Computed values

Crystal  Symmetry  Case  Method  Result
BaHfSbBi  R3m  -  PET-OMat-S (machine-learned potential)  G_VRH 24.12 GPa; Young's modulus (Voigt–Reuss–Hill average) 61.69 GPa; c11 73.81 GPa; c12 22.30 GPa; c13 38.53 GPa; c33 76.11 GPa
hexagonal Pd2As  -  (10-10)-oriented surface, 11.6 Å film  r2SCAN  DOS within ~0.2 eV of EF 0.442 states/eV per atom